Calculated properties

Within HSE06, the Vac_O–Vac_O center in bixbyite Sc₂O₃ (ground-state configuration in each charge state) (remark: not checked against measurements) is found to have a relaxation volume for q = +1, E_F at the VBM of 0.6 Å³ and a relaxation volume in charge state +1 with the Fermi level at the conduction band minimum of 1.9 Å³.

Within HSE06, a Mgᵢ center in GaAs (in the energetically most favorable arrangement on its migration route) (remark: a rival form or path lies close; the same calculation in r2SCAN missed its lab check) is found to have a relaxation volume for q = +2, E_F at the VBM of 21.1 Å³ and a relaxation volume in charge state +2 with the Fermi level at the conduction band minimum of 58.6 Å³.

Within DD-r²SCAN, the C_N–Vac_Al center in AlN (ground-state configuration in each charge state) (remark: not checked against measurements) is found to have a relaxation volume for q = -2, E_F at the VBM of 6.5 Å³, a relaxation volume in charge state -2 with the Fermi level at the conduction band minimum of -7.6 Å³, a formation energy shift per percent of tensile biaxial (001) strain, q = -2, at E_F = E_V of -508 meV/% and a strain derivative of the defect formation energy under uniaxial tension along [100], charge state -2, Fermi level at the VBM of -181 meV/%.

An In_Co center in CoSi₂ (Fm3̄m) was studied in r²SCAN, where its relaxation volume in a 192-site supercell equals 19.3 Å³, its d_min(defect–Si) equals 2.60 Å and its Bader net charge of the indium atom forming the defect equals -0.17 e.

A Li_Pt center in Pt was studied in GGA-PBEsol (remark: this method missed its lab check), where its relaxation volume equals -3.7 Å³, its strain derivative of the formation energy under tensile biaxial strain in the (111) plane equals 52 meV/% and its ∂E_form/∂ε for [100] uniaxial loading with free lateral relaxation, tensile strain positive equals 12 meV/%.

Within DD-r²SCAN, Cr on Hf's site in HfZrO4 (Pc) (an ordered alloy, in its lowest form at each charge) (remark: not checked against measurements) is found to have a relaxation volume for q = -1, E_F at the VBM of -1.0 Å³ and a relaxation volume in charge state -1 with the Fermi level at the conduction band minimum of -3.2 Å³.

Within r²SCAN, P trapped at a vacancy in Rh (Fm-3m) (P next to 12 Rh) (remark: rough, from a coarse k-mesh) is found to have a relaxation volume of -1.9 Å³.

A Li_Be center in bromellite (BeO) (ground-state configuration in each charge state) was studied in HSEsol (remark: not checked against measurements), where its relaxation volume for q = -1, E_F at the VBM equals 4.9 Å³, its relaxation volume in charge state -1 with the Fermi level at the conduction band minimum equals -3.0 Å³, its formation energy shift per percent of tensile biaxial (001) strain, q = -1, at E_F = E_V equals -188 meV/% and its strain derivative of the defect formation energy under uniaxial tension along [100], charge state -1, Fermi level at the VBM equals -70 meV/%.

A Fᵢ center in ZnO (in the energetically most favorable arrangement on its migration route) was studied in GGA-PBEsol (remark: a rival form or path lies close; not checked against measurements), where its relaxation volume for q = -1, E_F at the VBM equals 5.7 Å³ and its relaxation volume in charge state -1 with the Fermi level at the conduction band minimum equals 4.1 Å³.

The As_B–Hᵢ center in cubic BAs (F4̄3m) (ground-state configuration in each charge state) was studied in HSE06 (remark: not checked against measurements), where its relaxation volume for q = -1, E_F at the VBM equals 20.1 Å³, its relaxation volume in charge state -1 with the Fermi level at the conduction band minimum equals 21.2 Å³, its formation energy shift per percent of tensile biaxial (001) strain, q = -1, at E_F = E_V equals -278 meV/%, its rate of change of the formation energy with uniaxial-stress tensile strain along [110], q = -1, Fermi energy at the valence band edge, lowest value over orientations equals -142 meV/% and its max ∂E_form/∂ε for [110] uniaxial stress, tension positive, maximum taken over orientations, charge state q = -1, ε_F = VBM equals -131 meV/%.

A Sn_Hf center in m-HfO₂ (ground-state configuration in each charge state) was studied in HSE06 (remark: not checked against measurements), where its relaxation volume for q = -2, E_F at the VBM equals 15.1 Å³, its relaxation volume in charge state -2 with the Fermi level at the conduction band minimum equals 15.0 Å³, its formation energy shift per percent of tensile biaxial (001) strain, q = -2, at E_F = E_V equals -288 meV/% and its strain derivative of the defect formation energy under uniaxial tension along [100], charge state -2, Fermi level at the VBM equals -165 meV/%.

Within r²SCAN, an Oᵢ center in bixbyite In₂O₃ (ground-state configuration in each charge state) (remark: not checked against measurements) is found to have a relaxation volume for q = +1, E_F at the VBM of 9.3 Å³ and a relaxation volume in charge state +1 with the Fermi level at the conduction band minimum of 14.7 Å³.

Within r²SCAN, a Mg_Cu center in Cu (Fm3̄m) is found to have a relaxation volume in a 216-site supercell of 5.6 Å³, a d_min(defect–Cu) of 2.58 Å and a Bader net charge of the magnesium atom forming the defect of 1.59 e.

Within HSE06, interstitial Na in rutile SnO2 (P42/mnm) (in the lowest form on its migration path) (remark: not checked against measurements) is found to have a relaxation volume for q = +1, E_F at the VBM of 8.4 Å³ and a relaxation volume in charge state +1 with the Fermi level at the conduction band minimum of 17.2 Å³.

A Si_N center in TiN was studied in r²SCAN (remark: not checked against measurements), where its relaxation volume equals 12.4 Å³, its strain derivative of the formation energy under tensile biaxial strain in the (001) plane equals -359 meV/% and its ∂E_form/∂ε for [100] uniaxial loading with free lateral relaxation, tensile strain positive equals -147 meV/%.

C migration by the interstitial mechanism in CuAl2 (I4/mcm) (at the highest saddle for diffusion in three dimensions, C next to 2 Al and 2 Cu) was studied in r²SCAN (remark: rough, from a coarse k-mesh), where its relaxation volume equals 9.8 Å³.

The Nb_Ir–Vac_Ir center in Ir (in the energetically most favorable arrangement on its migration route) was studied in r²SCAN (remark: a rival form or path lies close; the same calculation in PBEsol missed its lab check), where its relaxation volume equals -2.5 Å³.

Au on Ag's site at the intrinsic stacking fault on (111) in Ag (Fm-3m) was studied in r²SCAN (VASP), where its ΔV_rel at a site remote from the fault plane equals 0.8 Å³.

Ge on C's site next to a vacancy of C in C (Fd-3m) (in its lowest form at each charge) was studied in DD-r²SCAN, where its relaxation volume for q = -2, E_F at the VBM equals 5.7 Å³, its relaxation volume in charge state -2 with the Fermi level at the conduction band minimum equals 4.0 Å³, its formation energy shift per percent of tensile biaxial (001) strain, q = -2, at E_F = E_V equals -297 meV/%, its rate of change of the formation energy with uniaxial-stress tensile strain along [110], q = -2, Fermi energy at the valence band edge, lowest value over orientations equals -318 meV/% and its max ∂E_form/∂ε for [110] uniaxial stress, tension positive, maximum taken over orientations, charge state q = -2, ε_F = VBM equals 24 meV/%.

A Nᵢ center in α-Al₂O₃ (R3̄c) (ground-state configuration in each charge state) was studied in HSE06 (remark: not checked against measurements), where its relaxation volume for q = -1, E_F at the VBM equals 9.7 Å³, its relaxation volume in charge state -1 with the Fermi level at the conduction band minimum equals 1.5 Å³, its formation energy shift per percent of tensile biaxial (001) strain, q = -1, at E_F = E_V equals -334 meV/%, its rate of change of the formation energy with uniaxial-stress tensile strain along [100], q = -1, Fermi energy at the valence band edge, lowest value over orientations equals -167 meV/% and its max ∂E_form/∂ε for [100] uniaxial stress, tension positive, maximum taken over orientations, charge state q = -1, ε_F = VBM equals -77 meV/%.

Within GGA-PBEsol, a P_Al center in L12 Al₃Sc (remark: not checked against measurements) is found to have a relaxation volume of -3.1 Å³, a (dE_f/dε_∥)_min over orientations, (001) biaxial strain, tension positive of 6 meV/%, an upper bound over defect orientations of the formation energy change per unit tensile biaxial strain in the (001) plane of 73 meV/%, a rate of change of the formation energy with uniaxial-stress tensile strain along [100], lowest value over orientations of -25 meV/% and a rate of change of the formation energy with uniaxial-stress tensile strain along [100], highest value over orientations of 30 meV/%.

N hopping between interstitial positions in W (Im3̄m) (highest saddle point along the three-dimensional migration path, N with 4 W in its first coordination shell) was studied in r²SCAN (remark: rough, from a coarse k-mesh), where its relaxation volume equals 8.9 Å³.

Within GGA-PBEsol, a Heᵢ center in 3C-SiC (in the energetically most favorable arrangement on its migration route) (remark: not checked against measurements) is found to have a V_rel (q = 0) of 3.7 Å³.

Within r²SCAN, As on N's site next to a vacancy of N in wurtzite GaN (P63mc) (in its lowest form at each charge) (remark: not checked against measurements) is found to have a V_rel (q = 0) of 14.6 Å³, a formation energy sensitivity to equibiaxial tensile strain in the (001) plane for the defect with charge 0, ∂E_form/∂ε of -241 meV/%, a strain derivative of the defect formation energy for uniaxial stress along [100] (tensile strain positive), charge state 0, minimum over defect orientations of -107 meV/% and a dE_f/dε for uniaxial stress ∥ [100] (ε > 0 in tension, q = 0, max. over orientations) of -29 meV/%.

Within DD-r²SCAN, C on N's site in Si2N2O (Cmc21) (in its lowest form at each charge) (remark: not checked against measurements) is found to have a relaxation volume for q = +1, E_F at the VBM of 2.4 Å³, a relaxation volume in charge state +1 with the Fermi level at the conduction band minimum of 12.5 Å³, a formation energy shift per percent of tensile biaxial (001) strain, q = +1, at E_F = E_V of 7 meV/% and a strain derivative of the defect formation energy under uniaxial tension along [100], charge state +1, Fermi level at the VBM of 19 meV/%.

Within r²SCAN, Cu on Nb's site in Nb (Im-3m) is found to have a relaxation volume in a 216-site supercell of -6.1 Å³, a d_min(defect–Nb) of 2.84 Å and a Bader net charge of the copper atom forming the defect of -0.87 e.

Within HSE06, the Si_Zr–Oᵢ center in monoclinic ZrO₂ (ground-state configuration in each charge state) (remark: not checked against measurements) is found to have a relaxation volume for q = -2, E_F at the VBM of -3.5 Å³, a relaxation volume in charge state -2 with the Fermi level at the conduction band minimum of -2.4 Å³, a formation energy shift per percent of tensile biaxial (001) strain, q = -2, at E_F = E_V of -2 meV/% and a strain derivative of the defect formation energy under uniaxial tension along [100], charge state -2, Fermi level at the VBM of -10 meV/%.

Within r²SCAN, an O_N center in c-BN (ground-state configuration in each charge state) (remark: not checked against measurements) is found to have a relaxation volume for q = -1, E_F at the VBM of 4.7 Å³, a relaxation volume in charge state -1 with the Fermi level at the conduction band minimum of 4.1 Å³, a lowest (most negative or least positive) strain derivative of the formation energy among defect orientations, (001) biaxial tension, charge state -1, Fermi level at the valence band maximum of -200 meV/%, a (dE_f/dε_∥)_max over orientations, (001) biaxial strain, tension positive, q = -1, E_F = E_VBM of -139 meV/%, a rate of change of the formation energy with uniaxial-stress tensile strain along [110], q = -1, Fermi energy at the valence band edge, lowest value over orientations of -137 meV/% and a max ∂E_form/∂ε for [110] uniaxial stress, tension positive, maximum taken over orientations, charge state q = -1, ε_F = VBM of -2 meV/%.

Within r²SCAN, a Sc_La center in hexagonal La₂O₃ (P3̄m1) (ground-state configuration in each charge state) (remark: not checked against measurements) is found to have a relaxation volume for q = -1, E_F at the VBM of -4.0 Å³ and a relaxation volume in charge state -1 with the Fermi level at the conduction band minimum of -4.3 Å³.

The Hᵢ–Oᵢ center in beta-Ga₂O₃ (C2/m) (ground-state configuration in each charge state) was studied in DD-r²SCAN (remark: the pair may not be bound; not checked against measurements), where its relaxation volume for q = +2, E_F at the VBM equals 11.8 Å³ and its relaxation volume in charge state +2 with the Fermi level at the conduction band minimum equals 26.2 Å³.

The N_O–N_O center in anatase (TiO₂) (ground-state configuration in each charge state) was studied in HSE06 (remark: not checked against measurements), where its relaxation volume for q = +4, E_F at the VBM equals 18.6 Å³, its relaxation volume in charge state +4 with the Fermi level at the conduction band minimum equals 17.7 Å³, its formation energy shift per percent of tensile biaxial (001) strain, q = +4, at E_F = E_V equals -202 meV/% and its strain derivative of the defect formation energy under uniaxial tension along [100], charge state +4, Fermi level at the VBM equals -80 meV/%.

Si on Rh's site in RhSi (Pnma) was studied in r²SCAN, where its relaxation volume in a 192-site supercell equals 2.0 Å³, its d_min(defect–Si) equals 2.51 Å, its distance of the Si defect atom from the centre of its site equals 0.20 Å and its Bader net charge of the silicon atom forming the defect equals 0.22 e.